{"compound": "BeSb2", "space_group": "P41212", "method": "r2SCAN meta-GGA", "shear modulus μ [GPa]": 34, "Young's modulus E [GPa]": 83}
{"compound": "Cu5Zn4Al", "space_group": "P4/mmm", "method": "r2SCAN meta-GGA", "shear modulus μ [GPa]": 44, "Young's modulus E [GPa]": 119}
{"compound": "Ba2ZnSe3", "space_group": "Pnma", "method": "r2SCAN+rVV10", "shear modulus μ [GPa]": 24, "Young's modulus E [GPa]": 61}
{"compound": "Fe5Co2", "space_group": "R-3m", "method": "r2SCAN meta-GGA", "shear modulus μ [GPa]": 109, "Young's modulus E [GPa]": 276}
{"compound": "ZrNb5C5", "space_group": "C2/m", "method": "r2SCAN meta-GGA", "shear modulus μ [GPa]": 165, "Young's modulus E [GPa]": 409}
{"compound": "HfPt2Be8", "space_group": "R3m", "method": "GGA-PBEsol", "shear modulus μ [GPa]": 118, "Young's modulus E [GPa]": 282}
{"compound": "Be3GeP2S2", "space_group": "P-4m2", "method": "r2SCAN meta-GGA", "shear modulus μ [GPa]": 69, "Young's modulus E [GPa]": 166}
{"compound": "CuAl4As3TeSe", "space_group": "Imm2", "method": "r2SCAN meta-GGA", "shear modulus μ [GPa]": 37, "Young's modulus E [GPa]": 95}
{"compound": "BaCu3Sn4O12", "space_group": "Im-3", "method": "r2SCAN+U", "shear modulus μ [GPa]": 97, "Young's modulus E [GPa]": 251}
{"compound": "ScZr4B4C3", "space_group": "P-3m1", "method": "GGA-PBEsol", "shear modulus μ [GPa]": 189, "Young's modulus E [GPa]": 441}
{"compound": "LiFe2GaRh2O8", "space_group": "P43212", "method": "r2SCAN+U", "shear modulus μ [GPa]": 68, "Young's modulus E [GPa]": 182}
{"compound": "LuCu2ScO4", "space_group": "P-3m1", "method": "r2SCAN+U", "shear modulus μ [GPa]": 42, "Young's modulus E [GPa]": 114}
{"compound": "Sr4Ge3O10", "space_group": "I4/mmm", "method": "r2SCAN meta-GGA", "shear modulus μ [GPa]": 104, "Young's modulus E [GPa]": 258}
{"compound": "RaSiI", "space_group": "I-4", "method": "r2SCAN meta-GGA", "shear modulus μ [GPa]": 6, "Young's modulus E [GPa]": 16}
{"compound": "Rb2KAg9Au6", "space_group": "P6/mmm", "method": "r2SCAN meta-GGA", "shear modulus μ [GPa]": 26, "Young's modulus E [GPa]": 70}
{"compound": "BaIn2SnTe4", "space_group": "P-421c", "method": "r2SCAN+rVV10", "shear modulus μ [GPa]": 13, "Young's modulus E [GPa]": 32}
{"compound": "21R-Ba7Ca2Mn5O20", "method": "r2SCAN meta-GGA", "shear modulus μ [GPa]": 48, "Young's modulus E [GPa]": 124}
{"compound": "Sc3TiB8", "space_group": "P6/mmm", "method": "r2SCAN meta-GGA", "shear modulus μ [GPa]": 219, "Young's modulus E [GPa]": 488}
{"compound": "LiMgTa2HO4", "space_group": "P-6c2", "method": "r2SCAN meta-GGA", "shear modulus μ [GPa]": 88, "Young's modulus E [GPa]": 220}
{"compound": "CsAuSi", "space_group": "P63/mmc", "method": "r2SCAN meta-GGA", "shear modulus μ [GPa]": 6, "Young's modulus E [GPa]": 17}
{"compound": "Ca2Mg(CO3)3", "space_group": "P-3c1", "method": "r2SCAN meta-GGA", "shear modulus μ [GPa]": 42, "Young's modulus E [GPa]": 109}
{"compound": "Ti4GeN3", "space_group": "P63/mmc", "method": "r2SCAN meta-GGA", "shear modulus μ [GPa]": 141, "Young's modulus E [GPa]": 350}
{"compound": "CrRhF6", "space_group": "R32", "method": "r2SCAN+U", "shear modulus μ [GPa]": 43, "Young's modulus E [GPa]": 103}
{"compound": "ScZr3Be2B6", "space_group": "P6/mmm", "method": "r2SCAN meta-GGA", "shear modulus μ [GPa]": 192, "Young's modulus E [GPa]": 433}